{"formula": "the reaction CH3CH2OH* → CH2CH2OH* + H* on Mo(110) precovered with 1.1 PhMe per nm²", "case": "1.75 nm² cell", "xc": "optB88-vdW//rev-vdW-DF2", "remark": "the same calculation in rev-vdW-DF2 missed its lab check on clean surfaces' barriers; the clean surface's cell may differ in width", "energy of the transition state less that on the clean surface, both relative to the gas [eV]": 0.15}
{"formula": "transition state of the gas-phase ligand exchange Rh(EtCp)(CO)2 + AlCl3 → RhCl(CO)2 + Al(EtCp)Cl2", "case": "spin multiplicity 1, reaction step 1/2", "xc": "ωB97X-D3(BJ)", "Rh-C distance (bond that the reaction breaks) [Å]": 2.23, "Rh-C Mayer bond order (bond that the reaction breaks)": 1.18, "Al-Cl distance (bond that the reaction breaks) [Å]": 2.17, "Al-Cl Mayer bond order (bond that the reaction breaks)": 0.88, "Rh-Cl distance (bond that the reaction forms) [Å]": 2.92, "Rh-Cl Mayer bond order (bond that the reaction forms)": 0.25}
{"formula": "h-BN", "sg": "P6_3/mmc", "case": "Be_B-V_N associate, at the measured lattice, charge +1, spin 1/2, about Cs symmetry, nucleus: B with 2 N at 1.38 Å, with the most spin, mean of 2 alike", "xc": "DD-PBE0 on HSE06 geometries", "remark": "this charge is never the stable one", "isotropic ¹¹B hyperfine coupling a [MHz]": 91.1, "axial ¹¹B hyperfine coupling b (A∥ = a + 2b) [MHz]": 17.9, "quadrupole coupling eQVzz/h of ¹¹B [MHz]": -4.62, "net spin on the atom (in its Voronoi cell) [electrons]": 0.363}
{"formula": "thermal-mode ALD of Mo5Si3, step 1 MoCl5, step 2 SiH4, on the Si-terminated Mo5Si3(110) growth surface", "case": "doses: 10 Pa for 2 s then 100 Pa for 10 s, with 5 s purges", "xc": "a mean-field microkinetic model on rev-vdW-DF2 (worse than guessing on published processes)", "remark": "this model missed its lab check; some by-products' volatility is assumed; no growth of Mo5Si3; that may be false, as this functional puts deposition too far uphill", "net Mo growth per cycle (100 °C) [atoms/nm²]": 0.00, "net Si growth per cycle (100 °C) [atoms/nm²]": 0.00}
{"formula": "H-covered Ge(110) with one adatom bound to each topmost Ge", "case": "etch step (*Ge)(*GeH)2GeBr + HBr(g) → (*GeH)2GeBr2 + *GeH (HBr breaking the Ge-Ge back bond), A_cell = 1.36 nm²", "xc": "RPBE//r2SCAN+rVV10", "remark": "not checked against measurements", "adsorption energy before reaction (negative if bound) [eV]": -0.01, "reaction energy (from the separated reactants to the product) [eV]": 0.07}
{"formula": "hexagonal La2O3", "case": "Hf_La-V_La associate, global-minimum configuration found for each charge state", "xc": "HSE06", "remark": "the supercell may bias an open shell's anisotropy; not checked against measurements", "lowest principal value of the elastic dipole (positive if it expands the crystal) (charge -3, Fermi level at the valence band top) [eV]": 2.1, "middle principal value of the elastic dipole (positive if it expands the crystal) (charge -3, Fermi level at the valence band top) [eV]": 9.2, "highest principal value of the elastic dipole (positive if it expands the crystal) (charge -3, Fermi level at the valence band top) [eV]": 10.0}
{"formula": "TaCl5 on θ = 0.5 ML O (threefold hollows, 2×1) on W(110)", "case": "coverage 0.88 per nm², reacted: split into TaCl3 (on O and W) and 2 × Cl (on W), 2 Ta-Cl bonds opened", "xc": "r2SCAN+rVV10", "remark": "not checked against measurements; other products may be lower", "reactive adsorption energy from the gas (negative if exothermic) [eV]": -3.07}
{"formula": "elementary step CHCHCCHCH* + * → CHCHCCHC* + H* on Ir(100)", "xc": "harmonic transition-state theory on RPBE//rev-vdW-DF2", "log10 of the forward rate constant in s⁻¹ (200 °C)": 1.3, "log10 of the forward rate constant in s⁻¹ (300 °C)": 3.4, "log10 of the forward rate constant in s⁻¹ (400 °C)": 4.9, "log10 of the backward rate constant in s⁻¹ (300 °C, per site at unit coverages)": 6.5}
{"formula": "gaseous CHCl3", "case": "name: trichloromethane", "xc": "binary-encounter-Bethe (BEB) theory on G0W0 levels//ωB97X-D3(BJ)", "remark": "not checked against measurements", "total electron-impact ionization cross section at 100 eV [Å²]": 11.8, "total electron-impact ionization cross section at 200 eV [Å²]": 9.13, "total electron-impact ionization cross section at 500 eV [Å²]": 5.24, "total electron-impact ionization cross section at 1000 eV [Å²]": 3.14}
{"formula": "Ru(0001) covered by a quarter monolayer of hcp-hollow O in a (2×2) structure", "case": "band of the antisymmetric Ru-O stretch of O bonded to Al and three Ru (one mode per cell) at the reacting site after the step AlMe3 → AlMe2* + Me*, 1.0 nm² per periodic cell", "xc": "r2SCAN+rVV10", "remark": "the product may have lower forms", "mean length of the stretching bonds [Å]": 2.125, "Cartesian force constant between the bond's two atoms (along the bond) [eV/Å²]": 5.3}
{"formula": "bare zinc-blende ZnS(110)", "case": "C atom (bonded to H and 2 C) of intact adsorbed acetylacetone (enol), coverage 0.82 per nm²", "xc": "r2SCAN ΔSCF on r2SCAN+rVV10 geometries", "remark": "not checked against measurements; less sure, as electrons probably drifted into a level that the hole pulls down", "core-level C 1s binding-energy shift (relative to C bonded to H and 2 C in gaseous Hacac) [eV]": 0.45, "final-state (screening) part of the C 1s shift (relative to C bonded to H and 2 C in gaseous Hacac) [eV]": -1.29}
{"formula": "Gd,Si-codoped polar orthorhombic (Pca2_1) HfO2 with Gd on 12.5% and Si on 6.25% of the cation sites and compensating vacancies on 3.12% of the O sites", "case": "0 GPa, Hf26Gd4Si2O62 quasirandom supercell, single configuration", "xc": "r2SCAN+rVV10", "remark": "the polar phase is strongly distorted", "mean polar displacement of the anions from their fluorite sites [Å]": 0.194}
{"formula": "vapor-phase conversion of InH2Cl and SiH4 into InH3 and SiH3Cl by exchange of ligands", "xc": "ωB97X-D3(BJ)", "activation entropy at 298 K and 1 bar (from separated reactants, singlet path) [J/(mol K)]": -132.2, "zero-point contribution to the activation enthalpy (from separated reactants, singlet path) [kJ/mol]": 6.2}
{"formula": "interstitial C at the Σ5 (310)[001] symmetric tilt grain boundary in fcc Cu", "case": "C boundary coverage Γ = 1/(0.20 nm²), extension normal to the boundary at 0 K with the in-plane lattice clamped, bicrystal with 40 sites, least width 3.6 Å and 12 Å between adjacent boundaries", "xc": "r2SCAN", "remark": "not checked against measurements; usually a few % past an instability", "ideal tensile strength (the highest normal stress) [GPa]": 15.6}
{"formula": "GaN", "case": "Mn_Ga-P_N associate, charge +2, spin 1, about C3v symmetry, nucleus: Ga with 4 N at 1.94 to 1.98 Å, 4.82 Å from the atom with the most spin", "xc": "r2SCAN on HSE06 geometries", "quadrupole coupling eQVzz/h of ⁶⁹Ga [MHz]": 12.3, "net spin on the atom (in its Voronoi cell) [electrons]": 0.000}
{"formula": "monoclinic ZrO2", "sg": "P21/c", "case": "Hf on Zr's site", "xc": "DD-RSH-CAM", "remark": "a further charge may be stable", "only stable charge [e]": 0.00}
{"formula": "AlI3_ad on the RhAl(110) facet terminated by both Al and Rh and already bearing Cl adatoms at an areal density of 5.9 nm⁻²", "case": "slab cell with a surface area of 1.01 nm²", "xc": "rev-vdW-DF2", "remark": "an adsorbate has partly split; a ligand has nearly left the adsorbed molecule", "shortest bond from adsorbate Al to surface Rh [Å]": 2.59, "shortest bond from adsorbate Al to surface Al [Å]": 2.87, "shortest bond from adsorbate I to surface Rh [Å]": 2.80, "shortest bond from adsorbate I to surface Al [Å]": 2.81, "longest Al-I bond length within the adsorbate [Å]": 3.17}
{"formula": "alpha-Al2O3", "sg": "R-3c", "case": "Mg_Al-Zn_Al associate, charge -1, spin 1/2, about C1 symmetry, nucleus: O with 3 Al at 1.83 to 1.94 Å and 1 Zn at 1.92 Å, 3.92 Å from the atom with the most spin", "xc": "HSE06", "remark": "HSE06, which gave the structure, may spread the hole too far", "principal ¹⁷O hyperfine value (smallest in size) [MHz]": -3.93, "principal ¹⁷O hyperfine value (middle in size) [MHz]": -4.02, "principal ¹⁷O hyperfine value (largest in size) [MHz]": -38.2, "core-polarization part of the isotropic ¹⁷O hyperfine coupling [MHz]": 9.32}
{"formula": "non-crystalline In–Ga–Zn oxide with [In]:[Ga]:[Zn] = 3:1:1", "case": "O atom (bonded to 3 In and 1 Zn; 3.44 Å from the defect) at an O vacancy (charge +2; the missing O was bonded to 3 In and 1 Zn; nearest metals In at 2.5 Å, In at 2.6 Å, Zn at 2.7 Å, In at 2.9 Å and In at 3.4 Å)", "xc": "r2SCAN", "remark": "not checked against measurements; a learned potential made the glass; without the cell's charged background, about 0.2 eV higher per unit of positive charge; with the core hole its sign may differ", "initial-state O 1s binding-energy shift (relative to its element's mean in the defect-free film) [eV]": 0.87, "initial-state O 1s binding-energy shift (relative to the same atom without the defect) [eV]": 0.48}
{"formula": "gas-phase dissociative ionization e⁻ + W(CO)5(py) → W(CO)5 + pyridine⁺ + 2 e⁻", "case": "py: pyridine", "xc": "ωB97M-V//ωB97X-D3(BJ)", "remark": "not checked against measurements", "thermochemical threshold energy at 0 K [eV]": 10.72}
{"formula": "amorphous gallium zinc oxide with an atomic Ga:Zn ratio of 1:2", "case": "O atom (bonded to 1 Ga and 2 Zn; to 2 Ga and 1 Zn without the defect; 3.77 Å from the defect) at interstitial H (charge -1; as a hydroxyl; nearest metals Zn at 2.2 Å, Zn at 2.4 Å, Zn at 2.4 Å, Zn at 2.5 Å and Zn at 2.6 Å)", "xc": "r2SCAN", "remark": "such values missed their lab check; a learned potential made the glass; metals trap two of the electrons, and in HSE06 such forms are almost never as stable as charge +1; includes a lasting rearrangement of the glass; the sign means little, as η is near 1", "quadrupole coupling C_Q of ¹⁷O [MHz]": -4.14, "field-gradient asymmetry η": 0.90}
{"formula": "Mg- and Mo-codoped o-HfO2 (Pca2₁), Mg at 6.25% and Mo at 6.25% of the cation sublattice", "case": "stress-free, one Hf28Mg2Mo2O64 SQS, monodomain, 1 = long axis, 3 = polarization direction with fluorite as the nonpolar reference", "xc": "r2SCAN+rVV10", "remark": "not checked against measurements", "piezoelectric constant d33 [pm/V]": -2.1, "piezoelectric constant d31 [pm/V]": -5.3, "piezoelectric constant d32 [pm/V]": -1.7, "piezoelectric constant d15 [pm/V]": -4.0, "piezoelectric constant d24 [pm/V]": 7.6, "piezoelectric constant d33,f of a clamped film (along c) [pm/V]": -4.00}
{"formula": "amorphous indium gallium oxide with an atomic In:Ga ratio of 1:5", "case": "O atom (bonded to 1 In and 2 Ga; 2.14 Å from the defect) at interstitial H (charge -1; as a hydroxyl; nearest metals Ga at 2.2 Å, Ga at 2.3 Å, Ga at 2.3 Å, Ga at 2.6 Å and Ga at 2.7 Å)", "xc": "r2SCAN", "remark": "not checked against measurements; a learned potential made the glass; metals trap two of the electrons, and in HSE06 such forms are almost never as stable as charge +1; includes a lasting rearrangement of the glass; without the cell's charged background, about 0.2 eV higher per unit of positive charge; with the core hole its sign may differ", "initial-state O 1s binding-energy shift (relative to its element's mean in the defect-free film) [eV]": -0.50, "initial-state O 1s binding-energy shift (relative to the same atom without the defect) [eV]": -0.21}
{"formula": "monoclinic HfO2(010) between TiN(001) electrodes", "case": "Ti atom (bonded to 1 C at 1.95 Å and 5 N at 2.08 to 2.21 Å; bonded to the added C; in the electrode's outer plane) at interstitial C (2.1 Å into the monoclinic HfO2(010) from the electrode's outer plane) in a stack", "xc": "r2SCAN", "remark": "one small model of the interface; the stack has a lower, rebuilt form; includes a wider rearrangement of the stack; atoms move off their sites", "Bader charge of Ti (ground state) [e]": 1.90}